Simulation summary

BEEF-vdW on rescaled rev-vdW-DF2 geometries predicts that outward diffusion of F at the Si-terminated NiSi2(111) surface (the most weakly bound atom of an adsorbed layer of 9.8 F atoms/nm² (5 per cell), with the others left on the surface, from its most stable site up to 2.58 Å deep to that on the surface) (remark: not checked against measurements; the saddle leads to a state with another adatom moved; not the effective barrier, as the route passes a lower minimum that would trap the atom) has an energy of the saddle point relative to the starting site (without zero-point energy) of 0.01 eV.
RPBE on rescaled rev-vdW-DF2 geometries gives inward migration of N at the RuAl(100) surface with Al termination (adsorbed nitrogen at 5.6 atoms per nm² (4 per cell), only the most loosely bound atom below the surface, moving from its most favorable site at most 2.15 Å deep to the most favorable one between 2.15 and 4.3 Å deep) (remark: not checked against measurements; metastable, as a structure with another adatom moved lies lower; a lower minimum on the outer side makes the barrier from there higher; not the effective barrier, as the route passes a lower minimum that would trap the atom) an energy of the saddle point relative to the starting site (without zero-point energy) of 1.34 eV.
BEEF-vdW on rescaled rev-vdW-DF2 geometries predicts that outward Cl migration at the mixed Mo/Si termination of tetragonal MoSi2(110) (areal density 1.9 Cl nm⁻², outward hop from the lowest-energy site between 2.15 and 4.3 Å deep to the lowest-energy on-surface site) (remark: not checked against measurements; metastable, as a structure with a displaced host atom lies over 1 eV lower; a lower route may have been missed; the saddle leads to a state with a displaced host atom; not the effective barrier, as the route passes a lower minimum that would trap the atom) has an energy of the saddle point relative to the starting site (without zero-point energy) of 0.18 eV.
r²SCAN+rVV10 on rescaled rev-vdW-DF2 geometries predicts that outward diffusive transport of F at the mixed Co–Si termination of CoSi2(110) (least tightly bound of 8 adsorbed F per cell (9.9 per nm²), returning to its most stable surface site from its most stable site up to 2.15 Å below, with the others kept on the surface) (remark: not checked against measurements; the shallow and deep sites lie at nearly one depth; the layer reconstructs the surface, and other reconstructions may be lower; the saddle leads to a state with another adatom moved; not the effective barrier, as the route passes a lower minimum that would trap the atom) has an energy of the saddle point relative to the starting site (without zero-point energy) of 0.19 eV.
RPBE on rescaled rev-vdW-DF2 geometries gives outward diffusion of P at the stepped Ir(211) surface (1.4 P atoms/nm², from its most stable site 2.15 to 4.3 Å deep to that up to 2.15 Å deep) (remark: not checked against measurements; metastable, as a structure with a displaced host atom lies over 1 eV lower; the saddle leads to a state with a displaced host atom; not the effective barrier, as the route passes a lower minimum that would trap the atom) an energy of the saddle point relative to the starting site (without zero-point energy) of 0.10 eV.
BEEF-vdW on rescaled rev-vdW-DF2 geometries gives outward diffusive transport of F at the mixed Ni–Si termination of NiSi(111) (axis convention b < a < c, the least-bound F of an adlayer with θ(F) = 10.4 nm⁻² (8 per cell), other F atoms remaining on the surface, hop from the preferred site 2.15–4.3 Å deep to the preferred site 0–2.15 Å deep) (remark: not checked against measurements; a host atom moved far off its site; the saddle leads to a state with a displaced host atom; not the effective barrier, as the route passes a lower minimum that would trap the atom) an energy of the saddle point relative to the starting site (without zero-point energy) of 0.84 eV.
r²SCAN+rVV10 on rescaled rev-vdW-DF2 geometries predicts that inward diffusion of O at the TiN(100) surface (1.4 O/nm², most stable site at depth ≤ 2.15 Å → most stable site at 2.15–4.3 Å depth) (remark: not checked against measurements; a host atom moved far off its site; not the effective barrier, as the route passes a lower minimum that would trap the atom) has an energy of the saddle point relative to the starting site (without zero-point energy) of 3.37 eV.